First-principles data

CrB-type nickel monoboride, (111) surface | RPBE | adsorption energy of C by RPBE: 2.88 eV | adsorption energy of O by RPBE: -0.27 eV | adsorption energy of C less that of O by RPBE: 3.15 eV
EuIrP (P2₁3, cubic), (110) surface | RPBE | adsorption energy of C by RPBE: 2.47 eV